Simulation summary

An O atom (bonded to 2 In and 2 Ga; 3.51 Å from the defect) at an O vacancy (charge +2; the missing O was bonded to 4 In; nearest metals In at 2.2 Å, In at 2.4 Å, In at 2.6 Å, In at 2.7 Å and In at 3.5 Å) in amorphous In-Ga-O with In:Ga = 2:1 was studied in r²SCAN (remark: such values missed their lab check; a learned potential made the glass), where its quadrupole coupling C_Q of ¹⁷O equals 3.30 MHz and its field-gradient asymmetry η equals 0.81.